Within HSE06+SOC, holes in AgAu3S2 [R-3m] is found to have a thermopower S with 1e+18 carriers/cm³ at 900 K of 749 μV/K, a thermopower S with 1e+19 carriers/cm³ at 900 K of 551 μV/K, a thermopower S with 1e+20 carriers/cm³ at 900 K of 360 μV/K and a thermopower S with 1e+21 carriers/cm³ at 900 K of 197 μV/K.